Simulation summary

crystal & space group & system & functional & result \\
\hline
Co$_{4}$Mn$_{9}$O$_{26}$ & C2/c, no. 15 & - & r2SCAN+U+rVV10 & energy barrier for interlayer sliding 0.20 meV/Å²; interlayer slip barrier (harder-to-shear interface if there are two) 0.20 meV/Å² \\
PbTe$_{3}$Tl$_{4}$ & I4/mcm, no. 140 & - & r2SCAN+rVV10 & compression modulus 33 GPa \\
YZrRe3Os & P63mc & (20-23) surface & r²SCAN & γ$_{surf}$ 2.79 J/m2 \\
TiV4MoO9 & P321 & - & HSE & heat of formation -2.65 eV/atom \\
O$_{2}$RbTi & R$\bar{3}$m, no. 166 & - & r²SCAN & calculated energy band gap 0.50 eV \\
Al$_{2}$C$_{2}$TaTi$_{2}$ & R$\bar{3}$m, no. 166 & - & r²SCAN & compression modulus 154 GPa \\
Cs3ZnVSe5 & C2/m & - & r2SCAN+rVV10 & cell volume per atom 34.9 A^3/atom \\
In$_{5}$N$_{10}$Ta$_{8}$ & P4/n, no. 85 & - & r²SCAN & cell volume per atom 14.8 A^3/atom \\